Relaxed structures from a DFT study of Cu on Ga's site next to interstitial H in GaAs (F-43m)

They can include metastable forms, forms that only their symmetry keeps from distorting, and reference structures, such as a clean host or a free molecule. Many lattices were held, and may come from another functional. Learned potentials proposed many of the starting structures, and made any amorphous part.

A supercell with the defect (108 As, 1 Cu, 107 Ga and 1 H atoms, charge -1), relaxed in r2SCAN:
217
Lattice="0 0 -17.0037 17.0042 0 0 0 -17.0043 0" pbc="T T T"
Ga 8.496 -14.174 -17.001
Ga 2.83 -8.507 -17
Ga 14.187 -8.505 -16.987
Ga 11.337 -5.668 -16.996
Ga 8.498 -2.815 -16.985
As 1.416 -15.587 -15.587
As 7.083 -15.589 -15.584
As 12.753 -15.586 -15.588
As 4.25 -12.754 -15.585
As 9.918 -12.754 -15.587
As 15.587 -12.754 -15.588
As 1.414 -9.921 -15.584
As 7.085 -9.919 -15.589
As 12.752 -9.92 -15.587
As 4.25 -7.086 -15.587
As 9.918 -7.085 -15.585
As 15.594 -7.083 -15.58
As 1.418 -4.251 -15.587
As 7.083 -4.251 -15.586
As 12.755 -4.249 -15.584
As 4.25 -1.417 -15.587
As 9.921 -1.408 -15.579
As 15.587 -1.417 -15.587
Ga 8.5 -17.001 -14.167
Ga 0.001 -14.17 -14.17
Ga 5.668 -14.168 -14.168
Ga 11.336 -14.169 -14.171
Ga 2.836 -11.336 -14.168
Ga 8.502 -11.335 -14.169
Ga 14.17 -11.337 -14.17
Ga 0.003 -8.504 -14.167
Ga 5.669 -8.502 -14.168
Ga 11.336 -8.505 -14.166
Ga 2.835 -5.669 -14.17
Ga 8.5 -5.669 -14.166
Ga 14.169 -5.67 -14.167
Ga 0 -2.835 -14.17
Ga 5.667 -2.834 -14.169
Ga 11.335 -2.835 -14.167
Ga 2.835 0 -14.169
Ga 14.17 0 -14.17
As 4.251 -15.586 -12.752
As 9.92 -15.59 -12.756
As 15.588 -15.588 -12.754
As 1.418 -12.754 -12.752
As 7.084 -12.752 -12.752
As 12.754 -12.755 -12.755
As 4.252 -9.92 -12.752
As 9.918 -9.92 -12.751
As 15.591 -9.921 -12.756
As 1.415 -7.084 -12.755
As 7.085 -7.086 -12.75
As 12.753 -7.085 -12.752
As 4.25 -4.25 -12.754
As 9.919 -4.251 -12.751
As 15.587 -4.251 -12.752
As 1.417 -1.417 -12.753
As 7.083 -1.414 -12.755
As 12.754 -1.418 -12.753
Ga 5.668 -17.003 -11.333
Ga 2.838 -14.167 -11.332
Ga 8.505 -14.175 -11.34
Ga 14.171 -14.17 -11.336
Ga 0.002 -11.336 -11.334
Ga 5.678 -11.327 -11.325
Ga 11.339 -11.34 -11.334
Ga 2.83 -8.499 -11.34
Ga 8.499 -8.506 -11.323
Ga 14.174 -8.507 -11.34
Ga 0 -5.669 -11.335
Ga 5.665 -5.667 -11.332
Ga 11.327 -5.677 -11.328
Ga 2.835 -2.834 -11.335
Ga 8.497 -2.831 -11.339
Ga 14.169 -2.836 -11.334
Ga 0.001 0 -11.335
Ga 11.336 -0.001 -11.336
As 1.418 -15.586 -9.919
As 7.084 -15.585 -9.918
As 12.754 -15.589 -9.921
As 4.253 -12.751 -9.917
As 9.919 -12.765 -9.931
As 15.589 -12.754 -9.92
As 1.419 -9.92 -9.918
As 7.086 -9.919 -9.905
As 12.762 -9.919 -9.929
As 4.241 -7.086 -9.929
As 9.917 -7.088 -9.911
As 15.588 -7.086 -9.92
As 1.416 -4.25 -9.92
As 12.751 -4.253 -9.919
As 7.086 -4.243 -9.927
As 4.25 -1.416 -9.92
As 9.918 -1.416 -9.921
As 15.587 -1.417 -9.92
Ga 2.837 -17.003 -8.502
Ga 0.002 -14.168 -8.502
Ga 5.678 -14.159 -8.492
Ga 11.339 -14.168 -8.506
Ga 2.845 -11.327 -8.492
Ga 8.546 -11.327 -8.492
Ga 14.168 -11.339 -8.505
Ga 0.002 -8.503 -8.501
Ga 5.679 -8.461 -8.491
Ga 11.312 -8.547 -8.498
Ga 2.838 -5.667 -8.505
Ga 8.458 -5.695 -8.496
Ga 14.167 -5.674 -8.5
Ga 0.001 -2.835 -8.503
Ga 5.666 -2.838 -8.504
Ga 11.331 -2.837 -8.501
Ga 8.502 0.001 -8.501
Ga 14.171 0 -8.503
As 4.252 -15.585 -7.086
As 9.918 -15.584 -7.086
As 15.591 -15.589 -7.087
As 1.418 -12.752 -7.086
As 12.762 -12.761 -7.086
As 7.086 -12.738 -7.085
As 4.265 -9.919 -7.084
As 9.907 -9.908 -7.078
As 15.585 -9.919 -7.085
As 1.42 -7.086 -7.085
As 7.095 -7.098 -7.075
As 12.748 -7.096 -7.096
As 9.907 -4.255 -7.096
As 15.588 -4.251 -7.087
As 4.244 -4.243 -7.084
As 1.415 -1.414 -7.087
As 7.085 -1.419 -7.085
As 12.753 -1.416 -7.087
Cu 8.209 -8.797 -5.963
Ga 0.003 -17.002 -5.67
Ga 11.335 -17 -5.671
Ga 2.83 -14.175 -5.665
Ga 8.498 -14.158 -5.672
Ga 14.173 -14.174 -5.674
Ga 0.001 -11.335 -5.668
Ga 11.309 -11.33 -5.715
Ga 2.847 -8.506 -5.671
Ga 14.166 -8.5 -5.666
Ga 0.004 -5.669 -5.671
Ga 5.675 -5.695 -5.712
Ga 11.391 -5.612 -5.699
Ga 2.831 -2.831 -5.673
Ga 8.504 -2.838 -5.666
Ga 14.189 -2.816 -5.672
Ga 5.669 0.001 -5.668
Ga 5.679 -11.326 -5.624
H 9.19 -7.783 -4.972
As 1.414 -15.59 -4.25
As 7.084 -15.584 -4.252
As 12.752 -15.585 -4.252
As 4.239 -12.764 -4.252
As 15.587 -12.754 -4.252
As 9.915 -12.743 -4.256
As 1.419 -9.919 -4.252
As 7.093 -9.907 -4.264
As 12.747 -9.93 -4.264
As 4.259 -7.088 -4.254
As 15.589 -7.085 -4.252
As 1.418 -4.251 -4.251
As 7.074 -4.255 -4.263
As 4.249 -1.416 -4.252
As 9.918 -1.414 -4.252
As 12.782 -4.221 -4.247
As 15.595 -1.409 -4.249
As 10.091 -6.909 -4.078
Ga 8.456 -11.33 -2.862
Ga 5.673 -8.546 -2.859
Ga 8.499 -17 -2.835
Ga 14.169 -17 -2.836
Ga -0.001 -14.169 -2.835
Ga 5.665 -14.168 -2.832
Ga 11.326 -14.162 -2.844
Ga 2.836 -11.34 -2.832
Ga 14.166 -11.334 -2.84
Ga 0.004 -8.505 -2.835
Ga 11.387 -8.535 -2.784
Ga 2.842 -5.677 -2.843
Ga 14.178 -5.668 -2.834
Ga 8.471 -5.611 -2.778
Ga 0.003 -2.835 -2.836
Ga 5.67 -2.837 -2.84
Ga 11.337 -2.825 -2.834
Ga 2.834 0 -2.834
As 4.249 -15.589 -1.416
As 9.918 -15.585 -1.418
As 15.586 -15.586 -1.417
As 1.415 -12.754 -1.416
As 7.085 -12.761 -1.409
As 12.75 -12.752 -1.42
As 4.242 -9.919 -1.408
As 9.906 -9.93 -1.423
As 15.587 -9.92 -1.418
As 1.418 -7.085 -1.418
As 7.074 -7.096 -1.423
As 12.779 -7.083 -1.392
As 4.251 -4.253 -1.419
As 9.923 -4.22 -1.387
As 15.59 -4.25 -1.415
As 1.417 -1.418 -1.417
As 7.083 -1.416 -1.418
As 12.755 -1.414 -1.416
Ga 11.334 -17 -0.002
Ga 2.834 -14.17 0
Ga 14.168 -14.167 -0.003
Ga 0 -11.337 -0.001
Ga 5.665 -11.339 -0.003
Ga 11.33 -11.334 -0.004
Ga 8.504 -8.5 -0.005
Ga 0.003 -5.67 -0.001
Ga 5.67 -5.674 -0.003
Ga 2.836 -2.836 -0.002
Ga 14.17 -2.834 0
Ga 0 0 -0.001
Ga 5.667 0.001 0
